We ran HSE06 ΔSCF on a Ge atom (bonded to 1 Si at 2.41 Å and 2 Ge at 2.46 to 2.52 Å; 2.1 Å from the defect's centre; 6.2 Å into the Si0.5Ge0.5 from the interface) at a Si vacancy (charge -1; spin moment 1 μB; 4.9 Å into the Si0.5Ge0.5 from the interface) in a stack of coherent Si0.5Ge0.5/Si(001) heterostructure with Si0.5Ge0.5 strained to the substrate (remark: atoms' shifts narrowly missed their lab check; one small model of the interface; the mean of any spin-split line) and found that its Ge 2p XPS peak shift towards higher binding energy from the mean peak position inside defect-free Si0.5Ge0.5 is -0.74 eV.